Calculated properties

CrAu12Ag3 in P4/mmm, Cd substituting for Ag (site 2 of 2), 1 in 6; PBEsol; lattice constant a 4.102 Å; lattice constant c 16.02 Å; mean distance from the doped site to its 12 nearest neighbours 2.898 Å; change in volume per atom 0.421 %